An atomically thin sheet of SnBiSbTe4 in R3m (1L) was studied in r²SCAN+rVV10 (remark: doubtful), where its ionization energy equals 5.2 eV.

Within DFT (LDA), the (11-20) surface of GeSi2 in P3m1 (7.9 Å film, hydrogen-capped) (remark: doubtful: it includes the strain energy of another functional's geometry) is found to have a surface energy relative to the bulk and H2 molecules of 0.149 J/m².

Within DFT (PBEsol), a Sb(Si) center in ordered Si0.5Ge0.5 in Pmma (substituted fraction x = 1/16) is found to have a lattice constant a of 3.943 Å, a lattice constant b of 3.947 Å, a lattice constant c of 5.594 Å, a mean distance from the doped site to its 4 nearest neighbours of 2.606 Å and a change in volume per atom of 1.534 %.

The (001) face of rock-salt LiCl (5.1 Å thick film) was studied in DFT (PBEsol), where its ionization energy equals 7.1 eV.

Within DFT (PBEsol), Li substituting for Mg (site 2 of 2) in Mg4ZnO5 in C2/m (12.5% Li) is found to have a calculated widest gap near the Fermi level of 3.799 eV and a calculated gap between filled and empty levels of 0.000 eV.

The (110) face of cubic LaH2 (5.9 Å thick film) was studied in DFT (LDA) (remark: doubtful: it includes the strain energy of another functional's geometry), where its surface energy equals 1.1 J/m².

The (11-20) face of CuGaSTe in R3m (7.9 Å thick film) was studied in DFT (PBEsol), where its ionization energy equals 4.8 eV.

Within DFT (r2SCAN), the (0001) face of Cu3Sn in P6_3/mmc (4.2 Å thick film) (remark: doubtful: the k-mesh, or the interpolation on it, may be too coarse) is found to have a work function of 4.5 eV.

The (11-20) surface of Si2GeSn in P3m1 (4.0 Å film, hydrogen-capped) was studied in DFT (PBE), where its electron affinity equals 2.6 eV.

The (001) surface of β-tin Si in I41/amd (22.4 Å film) was studied in DFT (PBEsol), where its work function equals 4.4 eV. Experiment gives Si (Fd-3m) a work function of 4.8 eV (single crystal, (001) face, clean 2x1 reconstructed surface, doping below 1e18 cm-3, photoemission yield spectroscopy).

A neutral Si vacancy (site 3 of 4) in SnSi4C3Ge2 in P3m1 (30-atom cell, from the pure elements) was studied in DFT (LDA) (remark: doubtful: it includes the strain energy of another functional's geometry), where its formation energy equals 2.3 eV.

Within DFT (LDA), the (001) face of ReSTe in F-43m (10.2 Å thick film) is found to have a work function of 4.7 eV.

A B(Al) (q = 0) center in RuAl2B6 in R-3m (36 atoms per supercell, pure elements as reference) was studied in MACE-MPA-0 (machine-learned potential), where its formation energy equals 1.7 eV.

The (0001) face of Te-I (8.0 Å thick film) was studied in DFT (PBE) (remark: doubtful: it includes the strain energy of another functional's geometry), where its surface energy equals 0.6 J/m².

The (110) surface of zinc-blende GaN in F-43m (9.5 Å film) was studied in WC+SOC, where its electron affinity equals 4.2 eV. In experiments on GaN (wurtzite, P63mc), the electron affinity is 4.1 eV (298 K).

Within DFT (PBEsol), ordered Sn0.5Ge0.5Se0.5Te0.5 in R3m is found to have a calculated smallest direct gap of 0.230 eV.

Within PBE+D3(BJ), a sheet of VSe2 in P-3m1 (4 layers) (remark: not the ground state) is found to have a mean distance to the nearest neighbour of 2.468 Å, a height between the outermost atoms of 21.15 Å and a mean spacing of the layers of 5.992 Å.

A (001) film of AuSn4 (about 10 Å thick, with Pd for the outermost Sn) was studied in optB88-vdW (remark: doubtful), where its density of states within about 0.2 eV of the Fermi level equals 0.541 states/eV per atom.

Within PET-OMat-S (machine-learned potential), ordered YAl1.5In0.5N3 in C2/m is found to have a volume of 11 Å³ per atom.

Within PET-OMat-S (machine-learned potential), orthorhombic Co2P is found to have a formation energy of -0.5 eV per atom. Experiment gives it a formation enthalpy of -188 kJ/mol (298 K).

A H(i) (q = 0) center in W2MoSi6 in C222 (36 atoms per supercell, pure elements as reference) was studied in SevenNet-0 (machine-learned potential), where its formation energy equals 1.0 eV.

GaS in P6_3mc was studied in RPBE+D3, where its hole mass (harmonic mean over directions) equals 0.474 m_e.

An atomically thin sheet of ordered SiAs0.5P0.5 in Cm (N = 2 layers) was studied in PBE+D4 (remark: doubtful), where its electron affinity equals 4.1 eV.

Within DFT (r2SCAN), the (11-20) face of rhombohedral NaNbO3 in R3c (11.0 Å thick film) is found to have a surface energy of 1.0 J/m².

Mn4Fe8Co3Ni in I4mm was studied in SevenNet-l3i5 (machine-learned potential) (remark: doubtful: it relaxed to a cell whose proportions differ from the given one's by over 8%), where its formation energy equals 0.0 eV per atom.

TiFeCo2 in Fm-3m was studied in MACE-MPA-0 (machine-learned potential), where its elastic Debye temperature equals 379.5 K.

Within DFT (r2SCAN), KNaGe7 in P3m1 is found to have a calculated band gap of 0.0 eV.

Within PBE0, a neutral B vacancy in Li3BN2 in I41/amd (24-atom cell) is found to have a calculated gap between filled and empty levels of 2.525 eV, a net spin moment of the cell of 1 μB and a largest spin moment on one atom of 0.339 μB.

A V(Al) (q = 0) center (next to 6 Al, 3 Co and 3 Cu) in CoNiCu2Al6 in P3m1 (calculated in a cell of 30 atoms) was studied in DFT (PBEsol), where its mean outward shift of the defect site's first shell of neighbours equals -0.049 Å and its largest shift of a host atom equals 0.114 Å.

Within HSE06@PBE, the (10-10) face of CsInI2 in P-3m1 (13.4 Å thick film) is found to have an ionization energy of 5.6 eV.

Within DFT (r2SCAN), the (010) surface of Hf2WTiC4 in C2/m (7.9 Å film) is found to have a density of states within about 0.2 eV of the Fermi level of 0.282 states/eV per atom.

Within r²SCAN+D3(BJ)-ATM, the (11-20) face of ScTe2Sb3Se in R3m (8.3 Å thick film) is found to have an ionization energy of 4.3 eV.